Simulation summary

## ditantalum carbide (P$\bar{3}$m1, #164), vacancy-mediated Os diffusion, substitutional on the Ta site, paired with a Ta vacancy, chemical potentials limited by the elemental phases or spontaneous vacancy formation, competing compounds neglected
r2SCAN meta-GGA results
remark: this method missed its lab check; diffusion in real samples may be far faster
activation energy for diffusion including vacancy formation in the tantalum-rich limit: 8.40 eV
activation energy for diffusion including vacancy formation in the carbon-rich limit: 7.30 eV

## Ru(0001), with a full layer of H in fcc hollows, surface Ru atom (bonded to 3 H and 9 Ru, and to Al of the adsorbate; 0.1 Å above the adsorbate-free surface's top heavy atom) beside intact adsorbed AlMeCl2, coverage 0.99 per nm²
r2SCAN on r2SCAN+rVV10 geometries results
Bader effective charge of ruthenium in the ground state: 0.00 e
Bader charge on Ru in the core-hole state, including the charge of the hole: -0.29 e

## ferroelectric orthorhombic hafnium(IV) oxide, defect pair of substitutional Al on the Hf site and a vacancy on the O sublattice (AlHf–VO), charge +2, spin 1/2, on the O site with 4 Hf at a mean 2.18 Å, about C1 symmetry, nucleus: Al with 6 O at 1.92 to 1.96 Å, part of the defect, 1.93 Å from the atom with the most spin
DD-PBE0 on HSE06 geometries results
remark: the electron may be partly the host's own; the isotropic part lacks core polarization
isotropic hyperfine parameter a for ²⁷Al: -26.2 MHz
axial part b of the aluminum-27 hyperfine interaction (A∥ = A$_{iso}$ + 2b): 0.94 MHz

## (10$\bar{1}$0) α-quartz SiO$_2$ bearing 7.6 vicinal OH groups per nm², etch step (*O)3SiF + HF(g) + NH3(g) → (*O)2SiF2 + *OH + NH3(g) (HF breaking the Si-O back bond, with NH3 as the proton's relay), 1.31 nm² surface cell
r2SCAN+rVV10 results
remark: the reference surface relaxed to a lower form
change in zero-point energy from the separated reactants to the transition state: 0.18 eV
ΔE$_{ZPE}$ (separated reactants → separated products): 0.10 eV

## bare Ti(0001) surface, Cl atom (bonded to 3 Ti of the surface) of the adsorbed product of the step WCl5 → WCl4* + Cl*, coverage = 0.84/nm2
PBEsol ΔSCF on r2SCAN+rVV10 geometries results
remark: not checked against measurements; the product may have lower forms
Cl 2p3/2 binding energy shift relative to Cl bonded to H in gas-phase HCl (work function of the adsorbate-free surface added): -3.22 eV

## non-crystalline In–Ga–Zn oxide with [In]:[Ga]:[Zn] = 2:3:1, In atom (bonded to 5 O; to 4 O without the defect; 2.80 Å from the defect) at interstitial H (charge -1; as a hydroxyl; nearest metals Ga at 2.3 Å, In at 2.8 Å, In at 2.8 Å, In at 2.9 Å and Ga at 2.9 Å)
LAK on r2SCAN geometries results
remark: such values missed their lab check, which had only other elements; a learned potential made the glass; metals trap two of the electrons, and in HSE06 such forms are almost never as stable as charge +1; includes a lasting rearrangement of the glass
¹¹⁵In NMR quadrupolar coupling parameter C_Q: -299 MHz

## the reaction Rh(CH3C(O)CHC(CH2)O)(cod)* → Rh(cod)* + CH3C(O)CHC(CH2)O* on Rh(100), cod: 1,5-cyclooctadiene
harmonic transition-state theory on RPBE//rev-vdW-DF2 results
remark: a bond is so stretched that an adsorbate may be little more than its pieces; the saddle has no imaginary mode on a rigid slab; the barrier may be too low, as DFT didn't follow the whole path
log10 of the forward rate constant in s⁻¹ at 200 °C: 7.3
log10 of the forward rate constant in s⁻¹ at 300 °C: 8.2
log10 of the forward rate constant in s⁻¹ at 400 °C: 8.9

## reaction CoCp(CO)2* → Co(CO)2* + (Cp)* on Si-terminated CoSi2(111) precovered with 2.0 (Cp) per nm², surface cell area 1.49 nm²
harmonic transition-state theory on optB88-vdW//rev-vdW-DF2 results
remark: the same calculation in rev-vdW-DF2 missed its lab check on clean surfaces' barriers; the layer rearranges into a higher form than its reference, and a lower one may exist; the search may have missed a lower arrangement of the layer; any barrier to entering the layer is left out; DFT didn't follow the whole path; may be too fast, as any rise to the separated fragments isn't counted
log10 of the reactive uptake coefficient at 300 °C, excluding site blocking by the layer: -2.2

## O vacancy with added 2 H near the interface of SiO2 on Si(001) (model 3), depth in a-SiO$_2$ = 5.6 Å, relative to interface 1
HSE06 hybrid DFT results
remark: one site in one model; includes a wider rearrangement of the stack; not checked against measurements
energy of passivation with H$_2$ molecules as the source or sink of atoms (E$_F$ midway between the Si VBM and CBM, negative if exothermic): -1.30 eV

## bare, unpassivated (101) surface of the anatase polymorph of TiO$_2$, Si atom (bonded to 2 N and 2 C) of intact adsorbed SiMe2(NMe2)2, coverage = 0.86/nm2
r2SCAN+rVV10 results
Si–N bond length: 1.82 Å
minimum bond distance r$_{min}$(Si–C): 1.86 Å
length of the longest silicon–carbon bond: 1.88 Å
height above the topmost non-hydrogen atom of the adsorbate-free surface: 2.4 Å

## Cl$_2$ on hydroxylated bixbyite In$_2$O$_3$(111) with 3.4 bridging OH per nm², non-dissociative adsorption, θ = 0.56 nm⁻²
r2SCAN+rVV10 results
remark: partly dissociated, with a bond stretched by over 18%; a bond of the surface opens
Q$_{Bader}$(adsorbate), net: -0.38 e
vacuum-level change caused by the adsorbate: 0.29 eV

## gallium vacancy near the heterointerface of pseudomorphic Al$_{0.5}$Ga$_{0.5}$N grown on GaN(0001), 1.6 Å into GaN from interface 2, N-polarity (000$\bar{1}$) face of GaN touching Al$_{0.5}$Ga$_{0.5}$N, 4 bonds to N
r2SCAN meta-GGA results
remark: one site in one model; a metastable level in HSE06; the defect moves or rebonds away from this site; not converged with the cell's size; the same calculation in HSE06 missed its lab check
(+3/+2) charge transition level above the VBM of GaN: 0.43 eV

## CH$_3$C(CH$_3$)NH on Hf/N-terminated HfN(100)
RPBE//rev-vdW-DF2 results
remark: the same calculation in rev-vdW-DF2 missed its lab check
adsorption energy (negative values indicate binding): -0.85 eV
ΔE$_{form}$ with CH$_4$, NH$_3$ and H$_2$ gases as the energy reference: 2.63 eV

## atomic H adsorbed on Co/Si-terminated CoSi(100) precovered with 1.3 iPr-amd per nm², 1.56 nm² cell, iPr-amd: N,N'-diisopropylacetamidinate
optB88-vdW//rev-vdW-DF2 results
remark: the same calculation in rev-vdW-DF2 missed its lab check on clean surfaces; the clean surface's cell may differ in width
change in adsorption energy relative to the clean surface (positive = weaker binding): -0.02 eV

## β-Si$_3$N$_4$(0001) slab functionalized with F (6.0 nm⁻²) and NH (6.0 nm⁻²), with HF subsequently adsorbed at 4.0 nm⁻², 1.50 nm² surface cell
r2SCAN+rVV10 results
remark: a rebuilt layer, which a real surface needn't reach
CBM of the slab's upper half vs. vacuum: -0.83 eV

## aqueous Si-Si bond oxidation reaction SiH$_2$F-SiH$_3$ + H$_2$SO$_5$ (cluster model of silicon), stepwise oxidation mechanism, with 3 additional explicit waters, etchant as a preformed complex at 1 M
ωB97M-V/SMD//B3LYP-D4 results
remark: this method missed its lab check
Gibbs free energy of the reactant complex relative to the separated reactants at 25 °C: 26.0 kJ/mol
G(TS1) − G(separated reactants) for Si–O bond formation with H transfer at 25 °C: 79.9 kJ/mol
relative Gibbs energy of the intermediate adduct (25 °C, separated reactants taken as zero): 67.4 kJ/mol
relative Gibbs energy of TS2 at 25 °C (forming Si–O, breaking Si–Si and O–O, 2 H transfers, separated reactants = 0): 91.7 kJ/mol
ΔG$_{PC}$ relative to isolated reactants (T = 25 °C): -514.1 kJ/mol